DFT results

| Formula | Symmetry | Functional | Result |
|---|---|---|---|
| SmZnGa | P6₃/mmc | r2SCAN | Ga NQCC (absolute value) 14.9 MHz; highest Ga NQR frequency 7.47 MHz |
| ordered LaSb₀.₅As₀.₂₅P₀.₂₅ | P2/m | r2SCAN+rVV10 | real part of the dielectric constant at a wavelength of 633 nm 7.3; Im(ε) at 633 nm 8.2 |
| CeRh2O5 | Pnma | r2SCAN | B/G 2.81; vl 6.41 km s⁻¹; speed of sound (transverse waves) 3.15 km s⁻¹; Debye-averaged speed of sound 3.54 km s⁻¹; θ_Debye 468 K; minimum phonon thermal conductivity 1.4 W/m·K |
| Sc₄NiSi₈ | Pmm2 | r2SCAN | volume 16 Å3/atom |
| Ta₃V(PO₄)₆ | P1 | r2SCAN+U | theoretical band gap Eg 1.8 eV |
| Y₄BiPSe₂ | P2/m | r2SCAN+rVV10 | mean Bader atomic volume of yttrium 16.1 Å^3; mean Bader atomic volume of bismuth 39.7 Å^3; mean Bader atomic volume of phosphorus 32.2 Å^3; mean Bader atomic volume of selenium 33.0 Å^3 |
| Ag₆Zn₅In | Cmmm | r2SCAN | real part of the dielectric constant at a wavelength of 633 nm -16; Im(ε) at 633 nm 16 |
| EuPd3Al2 | P6/mmm | r2SCAN | width of the hyperbolic frequency range 0.00 eV; average interband ε₂ between 800 and 2500 nm 40 |
| La₂FePtN | P4/mmm | r2SCAN | magnetic moment 0.0 Bohr magnetons per atom |
| Ca₂Ir₃Al₉ | Cmcm | r2SCAN | absorptive part of the interband relative permittivity at 3 eV 19; absorptive part of the interband relative permittivity at 5 eV 8.6 |
| SrMg2PtSn | I4mm | r2SCAN | Mg NQCC (absolute value) 5.63 MHz; highest Mg NQR frequency 1.69 MHz; zz component of the Sn electric-field-gradient tensor in its principal axis system 6.08 ×10²¹ V/m²; η of the EFG at Sn 0.00 |
| SrTh(BO₃)₂ | R3̄ | r2SCAN shifted to the HSE06 gap | n⊥c (λ = 589 nm) 1.76; refractive index nc at 589 nm 1.70 |